1. W$_{3}$Co$_{4}$Ag in #156: PET-OMat-S (machine-learned potential) energy of formation 0.34 eV per atom
2. ordered Ga$_{0.5}$Al$_{0.5}$As$_{0.75}$Sb$_{0.25}$ in #160: MS-B86bl energy of formation -0.33 eV per atom